At the r2SCAN level, Cl on a Ru site at the Σ7 (321)[1̄11] symmetric tilt grain boundary of CsCl-structured RuAl (energetically preferred site, 1.00 nm² of boundary area per solute atom) shows a closest Cl-Ru separation at the solute atom of 2.40 angstrom, a closest Cl-Al separation at the solute atom of 2.53 angstrom, an atoms-in-molecules (AIM) charge of the Cl solute atom of -0.87 e and a Voronoi volume V_V of solute Cl of 16.9 Å³.